With DFT (r2SCAN), we obtain for cobalt iron selenide (CoFe2Se4) (Cmcm, No. 63) a maximum atomic magnetic moment μ_max of 3.37 μB, a μ_0M_s of 0.00 T and an energy by which FM order is favored over the best competing order of -353 meV per magnetic atom.
Calculations on inverse spinel copper cobaltite (Imma, No. 74) with r2SCAN+rVV10 yield a crystallographic density Dx of 6.12 g/cc, an energy above the convex hull of competing phases of 85 meV per atom and an E_coh of 4.79 eV per atom.
Calculations on intermetallic NaTl3 (Pm-3m, No. 221) with DFT (r2SCAN) yield an E_form of -0.09 eV per atom.
Calculations on Cs2PdTeO5 (C2/m) with DFT (r2SCAN) yield a compression modulus of 58 GPa.
Calculations on CsTmCdTe3 (Cmcm) with DFT (PBE) yield an E_form of -1.08 eV per atom.
With DFT (r2SCAN), we obtain for Ba4As2Te (Fd-3m, No. 227) an E_form of -1.49 eV per atom.
With DFT (r2SCAN), we obtain for lanthanum titanium tantalum oxide (LaTiTaO6) (P-31c, No. 163) an atomic volume of 13.5 Å³ per atom.
With r2SCAN+U, we obtain for SrNiTeO6 (P63, No. 173) an E_form of -1.61 eV per atom.